With r2SCAN, we obtain for BaPt₂InSn (space group P2₁/m) an abs. cross section per particle volume (small sphere in water, 400–700 nm) of 27 μm²/μm³ and an abs. cross section per particle volume (small sphere in water, 700–1350 nm) of 5.3 μm²/μm³.

Calculations on Ca₂Zn₁₅Ga₂ (space group R3̄m) with r2SCAN yield an abs. cross section per particle volume (small sphere in water, 400–700 nm) of 8.0 μm²/μm³ and an abs. cross section per particle volume (small sphere in water, 700–1350 nm) of 3.2 μm²/μm³.

With r2SCAN+rVV10, we obtain for CoNbTe₅ (space group Cmcm) an abs. cross section per particle volume (small sphere in water, 400–700 nm) of 13 μm²/μm³ and an abs. cross section per particle volume (small sphere in water, 700–1350 nm) of 6.3 μm²/μm³.

Calculations on Ag₃Zn₁₂Ga (space group P4/mmm) with r2SCAN yield an abs. cross section per particle volume (small sphere in water, 400–700 nm) of 7.4 μm²/μm³ and an abs. cross section per particle volume (small sphere in water, 700–1350 nm) of 0.93 μm²/μm³.

Calculations on ScNi₅ (space group P6/mmm) with r2SCAN yield an abs. cross section per particle volume (small sphere in water, 400–700 nm) of 15 μm²/μm³ and an abs. cross section per particle volume (small sphere in water, 700–1350 nm) of 4.1 μm²/μm³.

Calculations on NaAc₄Co₃O₁₂ (space group Im3̄) with r2SCAN+U yield an abs. cross section per particle volume (small sphere in water, 400–700 nm) of 9.0 μm²/μm³ and an abs. cross section per particle volume (small sphere in water, 700–1350 nm) of 12 μm²/μm³.

Calculations on Sc2TiZn3 (space group P4/mmm) with r2SCAN yield an abs. cross section per particle volume (small sphere in water, 400–700 nm) of 17 μm²/μm³ and an abs. cross section per particle volume (small sphere in water, 700–1350 nm) of 6.1 μm²/μm³.

Calculations on SrPt₆Au₆ (space group Immm) with r2SCAN yield an abs. cross section per particle volume (small sphere in water, 400–700 nm) of 20 μm²/μm³ and an abs. cross section per particle volume (small sphere in water, 700–1350 nm) of 4.5 μm²/μm³.

Calculations on MoRuB (space group Pnma) with r2SCAN yield an abs. cross section per particle volume (small sphere in water, 400–700 nm) of 7.0 μm²/μm³ and an abs. cross section per particle volume (small sphere in water, 700–1350 nm) of 2.7 μm²/μm³.

Calculations on Zr₂Nb (space group C2/m) with r2SCAN yield an abs. cross section per particle volume (small sphere in water, 400–700 nm) of 14 μm²/μm³ and an abs. cross section per particle volume (small sphere in water, 700–1350 nm) of 3.9 μm²/μm³.

With r2SCAN, we obtain for Mg₈Pd₂Sn (space group Imm2) an abs. cross section per particle volume (small sphere in water, 400–700 nm) of 14 μm²/μm³ and an abs. cross section per particle volume (small sphere in water, 700–1350 nm) of 3.9 μm²/μm³.

Calculations on Nb₄GaC₂N (space group P6̄m2) with r2SCAN yield an abs. cross section per particle volume (small sphere in water, 400–700 nm) of 12 μm²/μm³ and an abs. cross section per particle volume (small sphere in water, 700–1350 nm) of 6.5 μm²/μm³.

With r2SCAN, we obtain for La2MgIr3P4 (space group P-4m2) an abs. cross section per particle volume (small sphere in water, 400–700 nm) of 16 μm²/μm³ and an abs. cross section per particle volume (small sphere in water, 700–1350 nm) of 8.8 μm²/μm³.

Calculations on Y₄MgAg₂Zn (space group R3̄m) with r2SCAN yield an abs. cross section per particle volume (small sphere in water, 400–700 nm) of 23 μm²/μm³ and an abs. cross section per particle volume (small sphere in water, 700–1350 nm) of 8.7 μm²/μm³.

Calculations on Y3Si2 (space group Immm) with r2SCAN yield an abs. cross section per particle volume (small sphere in water, 400–700 nm) of 16 μm²/μm³ and an abs. cross section per particle volume (small sphere in water, 700–1350 nm) of 7.0 μm²/μm³.

With r2SCAN, we obtain for BaMg₂Pt₃ (space group P6/mmm) an abs. cross section per particle volume (small sphere in water, 400–700 nm) of 27 μm²/μm³ and an abs. cross section per particle volume (small sphere in water, 700–1350 nm) of 3.7 μm²/μm³.